Computed values

Crystal, Symmetry, Case, Theory, Remark, Result, observed
CSe2, Cmce, at 4.5 GPa, PET-OMAD-S+D3(BJ) (machine-learned potential), doubtful: it relaxed to a cell whose proportions differ from the given one's by over 8%, volume per atom 19.6 Å³/atom, -
Cu2ZnSnO4, #12, -, LDA, -, calculated minimum direct energy gap 0.655 eV, -
KCo2P2, #139, -, GGA-PBEsol, -, density of electronic states g(E) within roughly 0.2 eV on either side of the Fermi level 0.461 states/eV per atom, -
K6O2S, #162, under 3 GPa, HSE, -, volume strain εV -12.88 %, -
RuIr3, #187, -, HISS, -, calculated band gap 0.00 eV, -
CdSnPAs, #24, biaxially strained by +2% in the (100) plane, PET-OMAD-S (machine-learned potential), -, energy relative to the unstrained structure 4.584 meV/atom; mean in-plane normal stress in the tension-positive convention 1.351 GPa, -
MgCd2SeSTe, #8, biaxially strained by +3% in the (001) plane, r²SCAN, -, volume per atom 29.4 Å³/atom, -
BeAg2PbTe4, #121, -, LDA, doubtful: it includes the strain energy of another functional's geometry, formation energy -0.05 eV per atom, -
MoGaB4, #71, -, HSE, -, calculated band gap 0.00 eV, -
Sr4GeTeI2, #10, "+3% [100] uniaxial strain, lateral dimensions fixed", r²SCAN, -, mean NN distance 3.247 Å; shortest bond length from I to its first coordination sphere 3.534 Å; distance from I to its farthest first-shell neighbor 3.887 Å, -
ordered GaAs0.75Sb0.25, #115, at the lattice parameters of In4As3Sb, r2SCAN+SOC, -, calculated band gap 0.00 eV, "GaAs0.75Sb0.25 (alloy, F-43m): band gap = 1.08 eV (film, 300 K, photoemission)"
Sr2Zn4InGaGe2, Amm2, -, GGA-PBEsol, -, bulk modulus B0 60 GPa, -
InBr2I, C2/m, -, HISS, -, calculated minimum direct energy gap 2.386 eV, -
SrNaN, I4mm, -, WC, -, formation energy 0.01 eV per atom, -
ordered In0.25Al0.75As, #156, -, GGA-PBEsol, -, formation energy -0.35 eV per atom, -
Ti2CuAl3, #6, -, LDA, -, volume per atom 14.8 Å³/atom, -